DFT results

We ran PBE on LaNi<sub>4</sub>B (space group No. 191) and found that its E<sub>form</sub> is -0.42 eV per atom.

We ran PET-OMat-S (machine-learned potential) on CsGeI<sub>2</sub>Br (space group No. 69) and found that its E<sub>form</sub> is -1.00 eV per atom.

When SnGe2Sb2Se6 (space group R3m) is calculated with rev-vdW-DF2, the E<sub>form</sub> is -0.26 eV per atom.

When Pb2ZrSnO6 (space group I4/m) is calculated with PBEsol, the E<sub>form</sub> is -2.02 eV per atom.

We ran PET-MAD-S 1.6 (machine-learned potential) on Ta2HfSnS4 (space group P-6m2) and found that its E<sub>form</sub> is -0.93 eV per atom.

We ran PBEsol on GeSc2S2Te2 (space group I-4m2) and found that its E<sub>form</sub> is -1.03 eV per atom.

We ran WC on LiBiF<sub>6</sub> (space group No. 148) and found that its E<sub>form</sub> is -2.17 eV per atom.

When cubic Rb2InScF6 (space group Fm-3m) is calculated with PET-MAD-S 1.6 (machine-learned potential), the E<sub>form</sub> is -3.29 eV per atom.